Calculated properties

With HSE, we obtain for In2FeTeO8 (space group Cmmm) a calculated band gap of 0.9 eV.
With r²SCAN, we obtain for LaRbFr2F6 (space group Fm-3m) a calculated band gap of 6.3 eV.